DFT results

Within scalar-relativistic CCSD(T), an isolated pair of neutral Cu and Hg atoms (lowest electronic state found, relative to the separate atoms) (remark: not checked against measurements) is found to have a pair potential V(r) at r = 0.8 Å of 482.9 eV, a pair potential V(r) at r = 0.9 Å of 297.0 eV, a pair potential V(r) at r = 1 Å of 188.0 eV, a pair potential V(r) at r = 1.1 Å of 120.8 eV, a pair potential V(r) at r = 1.2 Å of 77.84 eV and a pair potential V(r) at r = 1.3 Å of 49.89 eV.
Within scalar-relativistic r²SCAN, a pair of neutral As and Tc atoms in vacuum (lowest-energy state found, with respect to the isolated atoms) (remark: not checked against measurements) is found to have a pair potential V(r) at r = 0.3 Å of 8912.5 eV, a pair potential V(r) at r = 0.35 Å of 5960.7 eV, a pair potential V(r) at r = 0.4 Å of 4140.6 eV, a pair potential V(r) at r = 0.45 Å of 2997.9 eV, a pair potential V(r) at r = 0.5 Å of 2172.9 eV and a pair potential V(r) at r = 0.6 Å of 1144.4 eV.
Within scalar-relativistic PBE0, a pair of neutral Na and Cl atoms in vacuum (lowest-energy state found, with respect to the isolated atoms) (remark: not checked against measurements) is found to have a pair potential V(r) at r = 0.125 Å of 9575.7 eV, a pair potential V(r) at r = 0.15 Å of 7046.6 eV, a pair potential V(r) at r = 0.2 Å of 4129.8 eV, a pair potential V(r) at r = 0.25 Å of 2594.5 eV, a pair potential V(r) at r = 0.3 Å of 1731.9 eV and a pair potential V(r) at r = 0.35 Å of 1221.3 eV.
a pair of neutral F and Lu atoms in vacuum (lowest-energy state found, with respect to the isolated atoms) was studied in scalar-relativistic Hartree-Fock (remark: not checked against measurements), where its pair potential V(r) at r = 1.1 Å equals 33.35 eV, its pair potential V(r) at r = 1.2 Å equals 18.90 eV, its pair potential V(r) at r = 1.3 Å equals 9.406 eV, its pair potential V(r) at r = 1.4 Å equals 3.154 eV, its pair potential V(r) at r = 1.5 Å equals -0.858 eV and its pair potential V(r) at r = 1.6 Å equals -3.325 eV.
a pair of neutral Nb and Tl atoms in vacuum (lowest-energy state found, with respect to the isolated atoms) was studied in scalar-relativistic ωB97M-V (remark: not checked against measurements; lacks spin-orbit coupling, which matters here), where its pair potential V(r) at r = 1.1 Å equals 181.6 eV, its pair potential V(r) at r = 1.2 Å equals 120.0 eV, its pair potential V(r) at r = 1.3 Å equals 80.71 eV, its pair potential V(r) at r = 1.4 Å equals 54.67 eV, its pair potential V(r) at r = 1.5 Å equals 37.03 eV and its pair potential V(r) at r = 1.6 Å equals 25.02 eV.
an isolated pair of neutral Sc and Au atoms (lowest electronic state found, relative to the separate atoms) was studied in scalar-relativistic LDA (remark: not checked against measurements), where its pair potential V(r) at r = 0.3 Å equals 9354.0 eV, its pair potential V(r) at r = 0.35 Å equals 6268.3 eV, its pair potential V(r) at r = 0.4 Å equals 4305.0 eV, its pair potential V(r) at r = 0.45 Å equals 3032.3 eV, its pair potential V(r) at r = 0.5 Å equals 2195.5 eV and its pair potential V(r) at r = 0.6 Å equals 1225.1 eV.
Within scalar-relativistic CCSD(T), a pair of neutral He and Pb atoms in vacuum (lowest-energy state found, with respect to the isolated atoms) (remark: not checked against measurements) is found to have a pair potential V(r) at r = 0.1 Å of 9939.8 eV, a pair potential V(r) at r = 0.125 Å of 6761.5 eV, a pair potential V(r) at r = 0.15 Å of 4804.5 eV, a pair potential V(r) at r = 0.2 Å of 2675.1 eV, a pair potential V(r) at r = 0.25 Å of 1658.5 eV and a pair potential V(r) at r = 0.3 Å of 1104.0 eV.
Within scalar-relativistic MP2, a pair of neutral Ga and Nb atoms in vacuum (lowest-energy state found, with respect to the isolated atoms) (remark: not checked against measurements) is found to have a pair potential V(r) at r = 1 Å of 139.5 eV, a pair potential V(r) at r = 1.1 Å of 89.95 eV, a pair potential V(r) at r = 1.2 Å of 58.18 eV, a pair potential V(r) at r = 1.3 Å of 37.73 eV, a pair potential V(r) at r = 1.4 Å of 24.51 eV and a pair potential V(r) at r = 2 Å of 0.135 eV.
a pair of neutral Fe and In atoms in vacuum (lowest-energy state found, with respect to the isolated atoms) was studied in scalar-relativistic PBE0 (remark: not checked against measurements), where its pair potential V(r) at r = 0.7 Å equals 600.4 eV, its pair potential V(r) at r = 0.8 Å equals 363.4 eV, its pair potential V(r) at r = 0.9 Å equals 232.1 eV, its pair potential V(r) at r = 1 Å equals 150.8 eV, its pair potential V(r) at r = 1.1 Å equals 99.10 eV and its pair potential V(r) at r = 1.2 Å equals 65.16 eV.
Within scalar-relativistic MP2, a pair of neutral Cr and Xe atoms in vacuum (lowest-energy state found, with respect to the isolated atoms) (remark: not checked against measurements) is found to have a pair potential V(r) at r = 1 Å of 177.9 eV, a pair potential V(r) at r = 1.1 Å of 116.5 eV, a pair potential V(r) at r = 1.2 Å of 79.18 eV, a pair potential V(r) at r = 1.3 Å of 54.04 eV, a pair potential V(r) at r = 1.4 Å of 36.55 eV and a pair potential V(r) at r = 1.5 Å of 24.86 eV.
a pair of neutral Xe and Hg atoms in vacuum (lowest-energy state found, with respect to the isolated atoms) was studied in scalar-relativistic LDA (remark: not checked against measurements), where its pair potential V(r) at r = 0.9 Å equals 576.4 eV, its pair potential V(r) at r = 1 Å equals 365.7 eV, its pair potential V(r) at r = 1.1 Å equals 234.6 eV, its pair potential V(r) at r = 1.2 Å equals 152.7 eV, its pair potential V(r) at r = 1.3 Å equals 101.0 eV and its pair potential V(r) at r = 1.4 Å equals 67.87 eV.
a pair of neutral Ga and Ag atoms in vacuum (lowest-energy state found, with respect to the isolated atoms) was studied in scalar-relativistic MP2 (remark: not checked against measurements), where its pair potential V(r) at r = 1.3 Å equals 39.43 eV, its pair potential V(r) at r = 1.4 Å equals 24.15 eV, its pair potential V(r) at r = 1.5 Å equals 14.45 eV, its pair potential V(r) at r = 1.6 Å equals 8.250 eV, its pair potential V(r) at r = 1.8 Å equals 1.712 eV and its pair potential V(r) at r = 2 Å equals -0.922 eV.
an isolated pair of neutral O and Pb atoms (lowest electronic state found, relative to the separate atoms) was studied in scalar-relativistic Hartree-Fock (remark: not checked against measurements), where its pair potential V(r) at r = 0.5 Å equals 1045.6 eV, its pair potential V(r) at r = 0.6 Å equals 585.7 eV, its pair potential V(r) at r = 0.7 Å equals 343.3 eV and its pair potential V(r) at r = 0.8 Å equals 208.6 eV.
a pair of neutral Cl and Te atoms in vacuum (lowest-energy state found, with respect to the isolated atoms) was studied in scalar-relativistic ωB97M-V (remark: not checked against measurements), where its pair potential V(r) at r = 1.2 Å equals 71.38 eV, its pair potential V(r) at r = 1.3 Å equals 47.20 eV, its pair potential V(r) at r = 1.4 Å equals 30.27 eV, its pair potential V(r) at r = 1.5 Å equals 18.62 eV, its pair potential V(r) at r = 1.6 Å equals 10.74 eV and its pair potential V(r) at r = 1.8 Å equals 2.049 eV.
a pair of neutral Ag and Tl atoms in vacuum (lowest-energy state found, with respect to the isolated atoms) was studied in scalar-relativistic ωB97M-V (remark: not checked against measurements), where its pair potential V(r) at r = 0.4 Å equals 8406.1 eV, its pair potential V(r) at r = 0.45 Å equals 5870.2 eV, its pair potential V(r) at r = 0.5 Å equals 4235.9 eV, its pair potential V(r) at r = 0.6 Å equals 2366.3 eV, its pair potential V(r) at r = 0.7 Å equals 1369.3 eV and its pair potential V(r) at r = 0.8 Å equals 812.6 eV.
Within scalar-relativistic r²SCAN, an isolated pair of neutral He and Co atoms (lowest electronic state found, relative to the separate atoms) (remark: not checked against measurements; r2SCAN's free Co atom has a configuration that isn't the lowest in CCSD(T)) is found to have a pair potential V(r) at r = 1 Å of 8.208 eV, a pair potential V(r) at r = 1.1 Å of 4.919 eV, a pair potential V(r) at r = 1.2 Å of 3.025 eV, a pair potential V(r) at r = 1.3 Å of 1.948 eV, a pair potential V(r) at r = 1.4 Å of 1.315 eV and a pair potential V(r) at r = 1.5 Å of 0.867 eV.
Within scalar-relativistic PBE0, a pair of neutral Cu and Sn atoms in vacuum (lowest-energy state found, with respect to the isolated atoms) (remark: not checked against measurements) is found to have a pair potential V(r) at r = 1.3 Å of 38.93 eV, a pair potential V(r) at r = 1.4 Å of 24.31 eV, a pair potential V(r) at r = 1.5 Å of 15.04 eV, a pair potential V(r) at r = 1.6 Å of 9.074 eV, a pair potential V(r) at r = 1.8 Å of 2.338 eV and a pair potential V(r) at r = 2 Å of -0.512 eV.
Within scalar-relativistic PBE0, an isolated pair of neutral Zn and Rh atoms (lowest electronic state found, relative to the separate atoms) (remark: not checked against measurements) is found to have a pair potential V(r) at r = 0.3 Å of 8504.7 eV, a pair potential V(r) at r = 0.35 Å of 5709.1 eV, a pair potential V(r) at r = 0.4 Å of 3953.8 eV, a pair potential V(r) at r = 0.45 Å of 2843.6 eV, a pair potential V(r) at r = 0.5 Å of 2073.4 eV and a pair potential V(r) at r = 0.6 Å of 1079.3 eV.
a pair of neutral Rb and Ba atoms in vacuum (lowest-energy state found, with respect to the isolated atoms) was studied in scalar-relativistic PBE0 (remark: not checked against measurements), where its pair potential V(r) at r = 2.4 Å equals 3.503 eV, its pair potential V(r) at r = 2.6 Å equals 2.124 eV, its pair potential V(r) at r = 2.8 Å equals 1.355 eV, its pair potential V(r) at r = 3 Å equals 0.886 eV, its pair potential V(r) at r = 3.25 Å equals 0.513 eV and its pair potential V(r) at r = 3.5 Å equals 0.287 eV.
a pair of neutral Co and Ag atoms in vacuum (lowest-energy state found, with respect to the isolated atoms) was studied in scalar-relativistic CCSD(T) (remark: not checked against measurements; less sure, as one determinant describes the pair poorly), where its pair potential V(r) at r = 1.1 Å equals 85.41 eV and its pair potential V(r) at r = 1.3 Å equals 35.31 eV.
Within scalar-relativistic Hartree-Fock, an isolated pair of neutral F and Ge atoms (lowest electronic state found, relative to the separate atoms) (remark: not checked against measurements) is found to have a pair potential V(r) at r = 0.15 Å of 9672.9 eV, a pair potential V(r) at r = 0.2 Å of 5529.7 eV, a pair potential V(r) at r = 0.25 Å of 3526.6 eV, a pair potential V(r) at r = 0.3 Å of 2352.5 eV, a pair potential V(r) at r = 0.35 Å of 1586.8 eV and a pair potential V(r) at r = 0.4 Å of 1101.3 eV.
an isolated pair of neutral Ar and Y atoms (lowest electronic state found, relative to the separate atoms) was studied in scalar-relativistic ωB97M-V (remark: not checked against measurements), where its pair potential V(r) at r = 2 Å equals 3.949 eV, its pair potential V(r) at r = 2.2 Å equals 1.959 eV, its pair potential V(r) at r = 2.4 Å equals 0.988 eV, its pair potential V(r) at r = 2.6 Å equals 0.534 eV, its pair potential V(r) at r = 2.8 Å equals 0.315 eV and its pair potential V(r) at r = 3 Å equals 0.197 eV.
Within scalar-relativistic ωB97M-V, a pair of neutral Co atoms in vacuum (lowest-energy state found, with respect to the isolated atoms) (remark: not checked against measurements) is found to have a pair potential V(r) at r = 1.2 Å of 23.21 eV, a pair potential V(r) at r = 1.3 Å of 13.89 eV, a pair potential V(r) at r = 1.4 Å of 8.635 eV, a pair potential V(r) at r = 1.5 Å of 5.038 eV, a pair potential V(r) at r = 1.6 Å of 2.976 eV and a pair potential V(r) at r = 1.8 Å of 0.806 eV.
Within scalar-relativistic ωB97M-V, a pair of neutral C and Al atoms in vacuum (lowest-energy state found, with respect to the isolated atoms) (remark: not checked against measurements) is found to have a pair potential V(r) at r = 0.3 Å of 867.0 eV, a pair potential V(r) at r = 0.35 Å of 608.7 eV, a pair potential V(r) at r = 0.4 Å of 434.5 eV, a pair potential V(r) at r = 0.45 Å of 315.1 eV, a pair potential V(r) at r = 0.5 Å of 232.4 eV and a pair potential V(r) at r = 0.6 Å of 133.2 eV.
an isolated pair of neutral Sc and Fe atoms (lowest electronic state found, relative to the separate atoms) was studied in scalar-relativistic PBE0 (remark: not checked against measurements), where its pair potential V(r) at r = 0.5 Å equals 1022.1 eV, its pair potential V(r) at r = 0.6 Å equals 529.2 eV, its pair potential V(r) at r = 0.7 Å equals 281.2 eV, its pair potential V(r) at r = 0.8 Å equals 156.2 eV, its pair potential V(r) at r = 0.9 Å equals 89.90 eV and its pair potential V(r) at r = 1 Å equals 52.34 eV.
Within scalar-relativistic ωB97M-V, a pair of neutral Co and Pb atoms in vacuum (lowest-energy state found, with respect to the isolated atoms) (remark: not checked against measurements; lacks spin-orbit coupling, which matters here) is found to have a pair potential V(r) at r = 1 Å of 190.6 eV, a pair potential V(r) at r = 1.1 Å of 122.9 eV, a pair potential V(r) at r = 1.2 Å of 79.50 eV, a pair potential V(r) at r = 1.3 Å of 51.51 eV, a pair potential V(r) at r = 1.4 Å of 33.42 eV and a pair potential V(r) at r = 1.5 Å of 21.57 eV.
Within scalar-relativistic MP2, an isolated pair of neutral Ba and Au atoms (lowest electronic state found, relative to the separate atoms) (remark: not checked against measurements) is found to have a pair potential V(r) at r = 1 Å of 356.3 eV, a pair potential V(r) at r = 1.1 Å of 225.0 eV, a pair potential V(r) at r = 1.2 Å of 143.5 eV, a pair potential V(r) at r = 1.3 Å of 92.33 eV, a pair potential V(r) at r = 1.4 Å of 59.70 eV and a pair potential V(r) at r = 1.5 Å of 38.55 eV.
Within scalar-relativistic r²SCAN, a pair of neutral Br and Lu atoms in vacuum (lowest-energy state found, with respect to the isolated atoms) (remark: not checked against measurements) is found to have a pair potential V(r) at r = 0.8 Å of 508.1 eV, a pair potential V(r) at r = 0.9 Å of 314.9 eV, a pair potential V(r) at r = 1 Å of 199.4 eV, a pair potential V(r) at r = 1.1 Å of 128.0 eV, a pair potential V(r) at r = 1.2 Å of 83.88 eV and a pair potential V(r) at r = 1.3 Å of 55.49 eV.
Within scalar-relativistic r²SCAN, an isolated pair of neutral Sb and Hf atoms (lowest electronic state found, relative to the separate atoms) (remark: not checked against measurements; lacks spin-orbit coupling, which matters here) is found to have a pair potential V(r) at r = 1.8 Å of 8.900 eV, a pair potential V(r) at r = 2 Å of 1.767 eV, a pair potential V(r) at r = 2.2 Å of -1.447 eV and a pair potential V(r) at r = 2.4 Å of -2.551 eV.
Within scalar-relativistic CCSD(T), a pair of neutral H and I atoms in vacuum (lowest-energy state found, with respect to the isolated atoms) (remark: not checked against measurements) is found to have a pair potential V(r) at r = 0.05 Å of 9857.6 eV, a pair potential V(r) at r = 0.07 Å of 6150.1 eV, a pair potential V(r) at r = 0.1 Å of 3567.1 eV, a pair potential V(r) at r = 0.125 Å of 2468.2 eV, a pair potential V(r) at r = 0.15 Å of 1804.4 eV and a pair potential V(r) at r = 0.2 Å of 1079.3 eV.
Within scalar-relativistic r²SCAN, a pair of neutral Zr and Re atoms in vacuum (lowest-energy state found, with respect to the isolated atoms) (remark: not checked against measurements) is found to have a pair potential V(r) at r = 0.35 Å of 10091.6 eV, a pair potential V(r) at r = 0.4 Å of 6929.8 eV, a pair potential V(r) at r = 0.45 Å of 4862.9 eV, a pair potential V(r) at r = 0.5 Å of 3431.3 eV, a pair potential V(r) at r = 0.6 Å of 1811.7 eV and a pair potential V(r) at r = 0.7 Å of 1034.6 eV.
Within scalar-relativistic Hartree-Fock, a pair of neutral Mn and I atoms in vacuum (lowest-energy state found, with respect to the isolated atoms) (remark: not checked against measurements) is found to have a pair potential V(r) at r = 0.3 Å of 8330.1 eV, a pair potential V(r) at r = 0.35 Å of 5637.2 eV, a pair potential V(r) at r = 0.4 Å of 3963.5 eV, a pair potential V(r) at r = 0.45 Å of 2867.3 eV, a pair potential V(r) at r = 0.5 Å of 2076.6 eV and a pair potential V(r) at r = 0.6 Å of 1122.8 eV.